Relaxed structures from a DFT study of Be on Ga's site at the threading mixed (a+c) dislocation in GaN (P63mc)

They can include metastable forms and reference structures, such as a clean host or a free molecule. Learned potentials proposed many of the starting structures, and made any amorphous part.

The defect in the dipole's cell (BeGa335N336, net moment 1 μB), relaxed in r2SCAN:
672
Lattice="19.2073 -19.3712 2.4399 18.9034 19.3712 -3.2153 0 0 10.3674" pbc="T T T"
N 16.954 11.994 -1.866
N 21.714 9.213 -1.771
N 20.171 11.984 -1.756
N 23.338 11.993 -1.79
N 15.479 14.843 -1.812
N 18.727 14.768 -1.658
Ga 13.677 10.165 -1.551
N 21.921 14.761 -1.635
Ga 28.056 7.437 -1.497
Ga 26.456 10.158 -1.366
N 20.627 17.535 -1.432
N 17.451 17.572 -1.444
Ga 16.895 10.118 -1.274
Ga 15.339 12.947 -1.318
Ga 24.921 7.423 -1.191
Ga 23.303 10.157 -1.175
Ga 24.94 12.913 -1.183
Ga 26.637 4.72 -1.105
Ga 18.552 7.35 -1.137
Ga 21.764 7.386 -1.079
Ga 20.118 10.132 -1.146
Ga 18.574 12.898 -1.128
Ga 21.776 12.906 -1.088
Ga 17.154 15.699 -1.001
Ga 20.346 4.612 -0.905
Ga 23.526 4.645 -0.928
Ga 20.359 15.671 -0.938
Ga 28.599 2.081 -0.778
Ga 25.467 1.91 -0.683
Ga 19.081 18.452 -0.715
Ga 35.321 0.986 -0.636
Ga 32.183 1.289 -0.606
Ga 19.147 1.822 -0.616
Ga 22.308 1.864 -0.623
Ga 30.319 -0.52 -0.495
Ga 21.063 -0.928 -0.288
Ga 24.224 -0.89 -0.314
Ga 27.365 -0.809 -0.33
N 7.072 4.64 -0.28
N 32.443 4.748 -0.326
Ga 12.85 0.539 -0.123
Ga 34.088 3.802 -0.112
N 10.348 4.575 -0.112
N 8.857 7.396 -0.062
Ga 26.215 -3.633 0.027
Ga 9.88 0.841 0.031
Ga 3.562 0.92 0.049
Ga 6.728 0.912 0.039
N 31.308 -4.392 0.12
N 10.521 10.208 0.099
Ga 29.488 -3.553 0.244
N 12.117 7.325 0.22
Ga 16.794 -3.8 0.32
Ga 5.435 3.696 0.262
Ga 8.649 3.664 0.331
N 29.677 4.76 0.349
N 13.711 4.41 0.402
N 27.994 7.459 0.443
N 13.722 10.18 0.422
Ga 7.205 6.469 0.454
Ga 11.924 3.576 0.558
Be 31.174 4.234 0.647
Ga 10.425 6.413 0.64
N 15.33 7.282 0.593
N 26.412 10.178 0.578
Ga 31.273 -6.289 0.725
N 12.202 -4.771 0.726
N 16.918 10.122 0.692
N 15.375 12.967 0.65
Ga 15.397 -6.588 0.834
N 26.633 4.685 0.833
N 18.571 7.329 0.827
N 24.904 7.413 0.755
N 20.118 10.133 0.812
N 23.283 10.164 0.775
N 18.573 12.916 0.832
N 24.896 12.944 0.766
N 10.642 -7.437 0.885
N 17.137 4.504 0.934
Ga 29.624 6.587 0.885
N 21.768 7.372 0.875
Ga 12.08 9.206 0.867
N 21.751 12.926 0.866
N 33.481 -1.655 0.998
N 23.544 4.619 1.024
Ga 13.672 6.288 1.018
N 17.133 15.726 0.96
N 20.324 15.703 1.018
N 20.375 4.579 1.055
Ga 28.025 9.267 1.064
Ga 13.694 12.056 1.072
N 7.552 -7.392 1.238
Ga 13.845 -4.065 1.186
Ga 33.129 -3.534 1.245
N 28.638 1.995 1.163
Ga 15.277 9.174 1.19
N 19.04 18.492 1.239
Ga 12.275 -6.584 1.335
N 9.224 -4.666 1.267
N 35.351 1.032 1.324
N 32.235 1.334 1.337
N 19.175 1.778 1.344
N 22.339 1.831 1.335
N 25.5 1.872 1.276
Ga 26.516 6.528 1.328
Ga 24.884 9.247 1.347
N 30.295 -0.534 1.432
N 16.017 1.633 1.359
Ga 28.257 3.836 1.409
Ga 16.956 6.4 1.408
Ga 18.512 9.198 1.406
Ga 16.934 11.98 1.351
Ga 23.341 11.991 1.443
Ga 15.449 14.798 1.4
Ga 10.694 -9.24 1.503
N 6.159 -4.609 1.496
Ga 23.381 6.477 1.527
Ga 21.721 9.224 1.459
Ga 20.158 11.976 1.47
N 11.202 -1.985 1.564
N 24.248 -0.926 1.641
N 27.376 -0.855 1.619
Ga 15.621 3.504 1.599
Ga 20.197 6.449 1.554
Ga 18.702 14.744 1.563
Ga 21.902 14.745 1.593
N 8.056 -1.85 1.683
N 14.766 -1.365 1.708
N 17.908 -1.06 1.728
N 21.087 -0.968 1.669
Ga 35.14 -0.853 1.738
Ga 25.166 3.733 1.693
Ga 9.164 -6.504 1.781
Ga 10.829 -3.823 1.85
N 4.893 -1.833 1.759
N 12.834 0.569 1.807
Ga 18.822 3.651 1.752
Ga 22.013 3.697 1.777
N 34.125 3.874 1.817
Ga 17.426 17.534 1.779
Ga 20.599 17.512 1.795
N 23.035 -3.714 1.95
Ga 32.114 -0.576 1.883
N 19.876 -3.753 2.025
N 26.244 -3.675 1.989
N 3.589 0.943 2.005
N 6.754 0.94 1.993
N 9.895 0.882 1.983
Ga 27.156 1.032 1.997
Ga 30.348 1.469 1.979
N 23.058 -14.726 2.123
Ga 7.765 -3.709 2.134
Ga 17.676 0.827 2.111
Ga 20.813 0.909 2.086
Ga 23.976 0.95 2.054
Ga 33.847 2.015 2.119
N 19.878 -14.723 2.19
N 21.622 -6.49 2.192
N 24.816 -6.46 2.174
N 29.512 -3.558 2.192
N 5.462 3.72 2.22
N 21.621 -11.982 2.27
N 24.822 -11.97 2.253
N 23.265 -9.227 2.263
N 26.485 -9.198 2.322
N 28.057 -6.398 2.326
N 16.772 -3.883 2.257
Ga 4.629 -3.693 2.253
Ga 14.656 0.576 2.254
N 8.681 3.699 2.294
N 30.991 3.895 2.276
N 16.735 -14.662 2.382
N 18.46 -11.972 2.431
N 20.087 -9.249 2.36
N 18.471 -6.541 2.375
Ga 19.56 -1.886 2.445
Ga 22.722 -1.842 2.39
Ga 25.885 -1.792 2.384
Ga 29.051 -1.664 2.356
Ga 12.88 -1.402 2.408
Ga 9.704 -1.003 2.386
N 7.229 6.488 2.414
Ga 19.598 -18.448 2.521
Ga 16.394 -2.036 2.536
Ga 3.344 -0.924 2.487
Ga 6.518 -0.931 2.45
N 11.957 3.596 2.516
N 16.928 -9.261 2.619
N 10.462 6.431 2.607
Ga 21.459 -15.684 2.722
N 15.31 -11.944 2.745
N 31.34 -6.293 2.703
Ga 21.494 -4.624 2.693
Ga 24.672 -4.585 2.671
Ga 11.562 1.7 2.715
Ga 2.039 1.847 2.73
Ga 8.382 1.818 2.725
Ga 5.208 1.85 2.71
Ga 18.302 -15.672 2.831
Ga 23.237 -7.373 2.846
N 15.339 -6.558 2.773
Ga 27.93 -4.495 2.798
Ga 32.634 4.724 2.767
N 29.551 6.544 2.829
N 12.116 9.199 2.839
Ga 20.05 -12.921 2.94
Ga 23.215 -12.909 2.852
Ga 21.692 -10.156 2.938
Ga 24.872 -10.126 2.912
Ga 26.442 -7.327 2.902
Ga 18.389 -4.686 2.861
Ga 7.094 4.614 2.941
Ga 28.082 -10.113 3.037
N 13.783 -9.235 3.011
Ga 20.087 -7.413 2.952
N 13.727 -3.779 3.004
N 13.735 6.299 2.996
N 27.972 9.241 3.007
N 13.717 12.067 3.046
Ga 18.545 -10.166 3.117
Ga 29.678 -7.272 3.14
Ga 10.356 4.532 3.101
Ga 16.917 -12.889 3.17
N 12.192 -11.878 3.195
Ga 16.965 -7.444 3.235
N 33.116 -3.532 3.199
Ga 8.848 7.38 3.154
N 15.308 9.172 3.162
N 12.212 -6.525 3.274
Ga 15.318 -4.72 3.331
N 26.457 6.486 3.274
N 24.854 9.23 3.294
Ga 10.488 10.196 3.311
N 16.954 11.994 3.318
Ga 15.402 -10.153 3.444
N 10.633 -9.202 3.443
Ga 31.359 -4.425 3.355
N 28.112 3.745 3.352
N 16.981 6.379 3.374
Ga 12.079 7.299 3.43
N 18.526 9.194 3.368
N 21.713 9.213 3.413
N 20.17 11.984 3.428
N 23.338 11.994 3.393
N 15.479 14.843 3.372
N 15.544 3.52 3.533
Ga 29.699 4.757 3.52
N 20.185 6.425 3.512
N 23.345 6.446 3.478
N 18.727 14.768 3.526
N 21.921 14.762 3.548
Ga 13.797 -12.828 3.576
N 25.086 3.681 3.642
Ga 13.758 4.42 3.642
Ga 13.677 10.166 3.632
Ga 13.838 -7.442 3.671
N 9.102 -6.461 3.724
N 35.103 -0.815 3.691
N 18.776 3.621 3.71
N 21.958 3.654 3.731
Ga 28.049 7.451 3.691
N 17.45 17.573 3.739
N 10.734 -3.738 3.785
N 32.076 -0.567 3.82
Ga 15.297 7.29 3.803
Ga 26.453 10.162 3.817
N 20.627 17.535 3.751
Ga 12.263 -10.101 3.87
N 30.319 1.422 3.937
Ga 16.895 10.118 3.91
Ga 15.339 12.948 3.866
Ga 12.349 -4.725 3.972
N 20.76 0.86 4.039
N 23.916 0.896 4.01
N 27.1 0.98 3.958
Ga 18.552 7.35 4.047
Ga 24.919 7.423 3.991
Ga 20.117 10.132 4.038
Ga 23.302 10.158 4.008
Ga 24.939 12.915 4
Ga 10.706 -7.413 4.129
N 7.698 -3.659 4.08
N 17.627 0.788 4.06
N 33.844 2.09 4.065
Ga 17.09 4.555 4.147
Ga 26.636 4.714 4.073
Ga 21.764 7.387 4.104
Ga 18.574 12.898 4.056
Ga 21.775 12.906 4.096
N 4.578 -3.654 4.205
Ga 33.46 -1.728 4.218
N 14.619 0.55 4.187
Ga 17.154 15.7 4.183
Ga 20.359 15.672 4.246
N 22.671 -1.892 4.344
N 25.838 -1.846 4.339
N 28.98 -1.74 4.308
N 12.826 -1.326 4.344
N 9.645 -0.952 4.345
Ga 20.345 4.612 4.278
Ga 23.523 4.646 4.255
N 19.509 -1.939 4.4
N 3.294 -0.884 4.441
N 6.461 -0.884 4.406
Ga 28.6 2.103 4.399
N 19.624 -18.42 4.477
Ga 7.578 -7.389 4.478
Ga 9.253 -4.689 4.511
N 16.392 -2.113 4.487
Ga 25.469 1.912 4.5
Ga 19.08 18.452 4.469
N 21.445 -4.664 4.646
N 24.645 -4.618 4.631
Ga 35.336 0.974 4.551
Ga 32.218 1.257 4.566
Ga 15.991 1.711 4.581
Ga 19.147 1.822 4.568
Ga 22.31 1.864 4.561
N 21.484 -15.66 4.675
Ga 6.152 -4.624 4.731
Ga 30.317 -0.491 4.692
N 11.5 1.782 4.674
N 1.993 1.887 4.684
N 5.165 1.89 4.665
N 8.343 1.865 4.682
N 32.53 4.757 4.729
N 18.327 -15.639 4.781
N 23.227 -12.891 4.807
N 23.219 -7.387 4.801
N 18.315 -4.74 4.806
N 27.923 -4.541 4.768
Ga 11.149 -2.07 4.798
N 20.049 -12.902 4.889
N 21.68 -10.152 4.889
N 24.879 -10.122 4.87
N 20.045 -7.43 4.9
N 26.448 -7.341 4.866
Ga 8.024 -1.883 4.91
Ga 14.737 -1.283 4.946
Ga 21.063 -0.928 4.896
Ga 24.225 -0.89 4.87
Ga 27.364 -0.806 4.852
N 7.074 4.641 4.904
N 28.107 -10.112 5.003
Ga 4.865 -1.855 4.987
Ga 17.888 -0.998 4.95
Ga 34.149 3.79 5.033
N 16.902 -12.858 5.112
N 18.515 -10.161 5.062
N 29.714 -7.288 5.113
Ga 12.851 0.539 5.06
N 10.349 4.575 5.072
N 8.858 7.396 5.122
Ga 18.088 -17.504 5.237
N 16.901 -7.468 5.178
Ga 23.013 -3.679 5.177
Ga 26.216 -3.631 5.211
Ga 9.88 0.841 5.215
Ga 3.564 0.919 5.233
Ga 6.729 0.912 5.222
N 15.202 -4.809 5.268
N 31.309 -4.392 5.302
Ga 19.864 -3.712 5.257
N 10.522 10.208 5.283
Ga 19.941 -14.757 5.422
Ga 23.097 -14.752 5.351
N 15.357 -10.153 5.386
Ga 21.623 -6.463 5.424
Ga 24.801 -6.431 5.4
Ga 29.494 -3.551 5.429
Ga 5.438 3.695 5.446
N 12.117 7.325 5.404
N 13.758 -12.804 5.52
Ga 21.655 -11.992 5.502
Ga 24.834 -11.978 5.478
Ga 23.273 -9.216 5.492
Ga 26.473 -9.191 5.543
Ga 28.023 -6.376 5.544
Ga 16.794 -3.799 5.504
Ga 8.649 3.664 5.515
N 29.57 4.797 5.454
Ga 16.845 -14.703 5.62
Ga 20.117 -9.24 5.596
N 13.765 -7.474 5.611
Ga 18.496 -6.51 5.615
N 13.712 4.41 5.586
Ga 7.206 6.469 5.638
N 27.993 7.466 5.633
N 13.722 10.18 5.606
Ga 18.52 -11.987 5.667
Ga 11.924 3.576 5.741
N 12.2 -10.124 5.81
Ga 10.426 6.413 5.824
N 15.33 7.282 5.777
N 26.411 10.181 5.762
N 15.375 12.968 5.834
Ga 16.983 -9.265 5.859
Ga 31.274 -6.289 5.909
N 12.202 -4.768 5.91
Ga 31.205 4.06 5.887
N 24.9 7.416 5.937
N 16.918 10.122 5.876
N 24.896 12.945 5.949
Ga 15.4 -11.965 5.987
Ga 15.398 -6.585 6.017
N 26.617 4.686 6.021
N 18.57 7.329 6.011
N 20.118 10.134 5.995
N 23.282 10.165 5.959
N 18.573 12.916 6.016
N 21.751 12.927 6.05
N 10.64 -7.431 6.069
N 17.136 4.503 6.117
Ga 29.618 6.598 6.084
N 21.767 7.373 6.059
Ga 12.081 9.206 6.05
N 17.133 15.728 6.144
N 33.479 -1.654 6.181
N 20.373 4.579 6.238
N 23.537 4.62 6.207
Ga 13.672 6.289 6.201
N 20.324 15.704 6.202
Ga 13.844 -9.264 6.254
Ga 28.023 9.273 6.252
Ga 13.694 12.056 6.256
Ga 12.272 -11.915 6.445
N 7.551 -7.389 6.422
Ga 13.846 -4.061 6.371
Ga 33.13 -3.534 6.43
N 28.651 2.021 6.355
Ga 15.277 9.174 6.374
N 19.04 18.494 6.423
Ga 12.275 -6.581 6.518
N 9.223 -4.663 6.451
N 35.35 1.032 6.51
N 32.237 1.337 6.499
N 16.017 1.633 6.543
N 19.175 1.778 6.527
N 22.34 1.832 6.518
N 25.502 1.873 6.458
Ga 26.51 6.532 6.511
Ga 24.883 9.248 6.531
Ga 16.934 11.981 6.534
N 30.293 -0.522 6.615
Ga 28.224 3.852 6.625
Ga 16.955 6.4 6.592
Ga 18.512 9.199 6.59
Ga 21.72 9.224 6.643
Ga 23.341 11.992 6.627
Ga 15.45 14.799 6.584
Ga 10.69 -9.233 6.686
N 6.158 -4.608 6.68
N 11.201 -1.983 6.748
Ga 20.195 6.45 6.738
Ga 23.379 6.478 6.712
Ga 20.158 11.976 6.654
Ga 18.702 14.745 6.747
N 24.249 -0.926 6.824
N 27.378 -0.853 6.802
Ga 15.62 3.505 6.783
Ga 21.902 14.746 6.777
N 4.893 -1.832 6.942
N 8.056 -1.849 6.867
N 14.765 -1.366 6.892
N 17.908 -1.06 6.912
N 21.087 -0.968 6.853
Ga 35.138 -0.852 6.924
Ga 18.82 3.651 6.936
Ga 25.151 3.733 6.877
Ga 9.162 -6.501 6.965
Ga 10.829 -3.821 7.033
N 12.834 0.569 6.99
Ga 22.009 3.697 6.961
N 34.113 3.879 6.975
Ga 17.427 17.538 6.964
Ga 20.599 17.513 6.978
N 23.036 -3.713 7.133
Ga 32.111 -0.578 7.068
N 18.042 -17.457 7.191
N 19.876 -3.753 7.209
N 26.245 -3.673 7.173
N 3.589 0.943 7.188
N 6.753 0.94 7.177
N 9.895 0.883 7.167
Ga 23.977 0.949 7.238
Ga 27.162 1.033 7.176
Ga 30.366 1.484 7.219
N 23.062 -14.726 7.306
Ga 7.764 -3.707 7.318
Ga 17.676 0.827 7.295
Ga 20.813 0.908 7.269
Ga 33.84 2.024 7.303
N 19.891 -14.722 7.372
N 24.824 -11.969 7.436
N 23.267 -9.226 7.446
N 21.623 -6.489 7.376
N 24.817 -6.459 7.358
N 16.773 -3.883 7.441
Ga 4.628 -3.692 7.437
N 29.514 -3.557 7.373
Ga 14.656 0.576 7.438
N 5.462 3.72 7.404
N 21.625 -11.981 7.453
N 20.09 -9.248 7.544
N 26.485 -9.197 7.505
N 28.058 -6.397 7.509
Ga 29.052 -1.662 7.539
N 8.681 3.699 7.478
N 16.774 -14.655 7.561
N 18.468 -11.969 7.612
N 18.472 -6.541 7.558
Ga 19.56 -1.886 7.628
Ga 22.722 -1.841 7.574
Ga 25.887 -1.79 7.568
Ga 12.879 -1.4 7.592
Ga 9.704 -1.002 7.569
Ga 6.518 -0.93 7.634
N 7.229 6.488 7.598
Ga 19.604 -18.452 7.705
Ga 16.394 -2.037 7.72
Ga 3.344 -0.924 7.671
N 11.957 3.597 7.699
N 31.071 3.725 7.694
N 16.932 -9.26 7.802
N 10.462 6.431 7.791
Ga 21.467 -15.684 7.906
N 15.325 -11.945 7.932
N 31.341 -6.292 7.887
Ga 21.495 -4.624 7.877
Ga 24.672 -4.584 7.854
Ga 11.563 1.7 7.899
Ga 2.039 1.847 7.914
Ga 8.382 1.818 7.908
Ga 5.208 1.85 7.894
Ga 18.326 -15.676 8.019
Ga 23.218 -12.908 8.036
Ga 23.238 -7.372 8.03
N 15.339 -6.56 7.956
Ga 18.39 -4.686 8.045
Ga 27.931 -4.493 7.982
N 29.559 6.508 8.028
N 12.116 9.198 8.023
Ga 20.056 -12.921 8.123
Ga 21.694 -10.155 8.122
Ga 24.872 -10.126 8.096
Ga 20.088 -7.412 8.136
Ga 26.443 -7.326 8.086
Ga 7.094 4.614 8.125
Ga 32.653 4.675 8.094
Ga 28.083 -10.112 8.221
N 13.786 -9.239 8.194
N 13.727 -3.78 8.189
N 13.735 6.299 8.18
N 27.976 9.233 8.193
N 13.717 12.067 8.229
Ga 18.548 -10.165 8.301
Ga 29.678 -7.271 8.323
Ga 10.356 4.532 8.284
Ga 8.847 7.38 8.338
N 15.308 9.172 8.346
Ga 16.933 -12.887 8.358
N 12.204 -11.895 8.387
Ga 16.966 -7.444 8.419
N 33.117 -3.531 8.384
N 12.213 -6.527 8.458
Ga 15.318 -4.722 8.514
Ga 31.362 -4.425 8.541
N 26.456 6.486 8.454
N 24.855 9.23 8.478
Ga 10.488 10.195 8.495
Ga 15.407 -10.15 8.63
N 10.637 -9.206 8.626
N 28.146 3.765 8.583
N 16.982 6.379 8.558
Ga 12.079 7.299 8.614
N 18.527 9.194 8.552
N 15.545 3.52 8.716
N 20.186 6.425 8.695
N 23.346 6.446 8.663
Ga 13.821 -12.827 8.761
N 25.091 3.68 8.825
Ga 13.758 4.42 8.826
Ga 29.779 4.719 8.754
Ga 13.839 -7.444 8.854
N 9.104 -6.463 8.908
N 35.105 -0.81 8.876
N 18.776 3.621 8.894
N 21.96 3.655 8.916
N 10.735 -3.739 8.969
N 32.085 -0.56 9.002
Ga 15.297 7.29 8.987
Ga 12.267 -10.106 9.053
N 27.091 0.977 9.134
N 30.285 1.342 9.15
Ga 12.35 -4.727 9.155
N 17.626 0.788 9.244
N 20.759 0.86 9.223
N 23.913 0.896 9.194
Ga 10.708 -7.415 9.313
N 7.699 -3.66 9.264
N 33.824 2.102 9.253
Ga 17.09 4.555 9.331
N 4.578 -3.654 9.389
Ga 33.464 -1.721 9.403
N 14.619 0.549 9.371
N 22.67 -1.892 9.528
N 25.837 -1.847 9.523
N 28.974 -1.762 9.495
N 12.826 -1.326 9.528
N 9.645 -0.952 9.529
N 19.509 -1.94 9.583
N 3.294 -0.883 9.625
N 6.461 -0.884 9.59
N 19.624 -18.42 9.661
Ga 7.577 -7.387 9.662
Ga 9.253 -4.69 9.694
N 16.392 -2.114 9.671
N 21.445 -4.664 9.829
N 24.644 -4.619 9.814
Ga 15.991 1.711 9.765
N 5.163 1.89 9.849
N 21.483 -15.66 9.86
Ga 6.152 -4.623 9.915
N 11.5 1.782 9.857
N 1.99 1.888 9.868
N 8.342 1.865 9.865
N 18.326 -15.641 9.969
N 23.227 -12.892 9.991
N 23.218 -7.387 9.985
N 26.447 -7.343 10.05
N 18.314 -4.742 9.99
N 27.92 -4.547 9.952
Ga 11.149 -2.071 9.981
N 20.048 -12.903 10.073
N 21.679 -10.152 10.073
N 24.878 -10.123 10.054
N 20.044 -7.431 10.084
Ga 8.024 -1.883 10.093
Ga 14.737 -1.284 10.129
Ga 17.887 -0.998 10.134
N 18.513 -10.164 10.246
N 28.107 -10.113 10.187
Ga 4.864 -1.854 10.17
N 16.902 -12.864 10.299
N 29.714 -7.289 10.297
Ga 18.086 -17.505 10.423
N 16.899 -7.473 10.362
Ga 19.863 -3.713 10.441
Ga 23.012 -3.679 10.36
Ga 23.096 -14.753 10.535
N 15.202 -4.812 10.452
Ga 19.938 -14.757 10.608
N 15.352 -10.165 10.57
Ga 21.622 -6.464 10.608
Ga 24.8 -6.432 10.584
N 13.753 -12.864 10.708
Ga 21.653 -11.993 10.686
Ga 24.834 -11.978 10.662
Ga 23.272 -9.217 10.676
Ga 26.472 -9.192 10.727
Ga 28.022 -6.378 10.728
Ga 16.831 -14.711 10.802
Ga 20.115 -9.241 10.78
N 13.764 -7.479 10.794
Ga 18.494 -6.513 10.799
Ga 18.518 -11.99 10.853
N 12.202 -10.136 10.991
Ga 16.979 -9.272 11.044
Ga 15.388 -11.981 11.17
Ga 13.842 -9.269 11.439
Ga 12.274 -11.931 11.626
N 18.035 -17.456 12.376
